diamond-structure Si (Fd-3m) in which In replaces 0.463% of the atoms (N_In = 2.3×10²⁰ cm⁻³), non-SOC calculation, ordered array of neutral impurities, host at its undoped r2SCAN lattice constants / r2SCAN meta-GGA (remark: not checked against measurements) / ΔE_VBM (doped minus undoped, host cores aligned): 0.083 eV / spectral weight retained by the valence band edge: 85 % / In share of the VB edge: 4.8 % / CBM energy of the doped crystal relative to the pristine CBM, after alignment at the host cores: 0.016 eV / band-unfolding weight of the CBM state: 99 % / CBM weight on In: 0.5 %
R3m phase of InGaZnO4 with scandium impurities occupying 6.25% of the indium lattice sites (7.7×10²⁰ per cm³), non-SOC calculation, crystal with distinct Ga and Zn layers, ordered array of charge-neutral dopants, undoped lattice constants from r2SCAN / LAK on r2SCAN geometries (remark: not checked against measurements) / ΔE_VBM (doped minus undoped, host cores aligned): -0.001 eV / spectral weight retained by the valence band edge: 100 % / Sc share of the VB edge: 0.0 % / CBM energy of the doped crystal relative to the pristine CBM, after alignment at the host cores: 0.068 eV / band-unfolding weight of the CBM state: 99 % / CBM weight on Sc: 0.5 %